crystal, space group, case, method, remark, "binding energy to the dislocation (positive if they attract, charge -1) [eV]", "binding energy to the dislocation (positive if they attract, charge 0) [eV]"
CSi, "P63mc, #186", "Ga_Si at an a-type edge threading dislocation, 4H crystal, dislocation running along [0001], b = 1/3⟨11-20⟩, plane of glide (1-100), energetically preferred core of those found, line coverage of one defect per 10.1 Å", r²SCAN, this method missed its lab check in Si; may not be converged with the cell's size; a better reconstructed core would probably bind less, 1.43, 2.37